Sn at the symmetric (11-23)[1-100] tilt GB in Ru (hcp), 1.21 solute atoms per nm² by r2SCAN (remark: this method missed its lab check) -> segregation energy from its most stable site in bulk Ru (negative if bound) (most stable site) -1.34 eV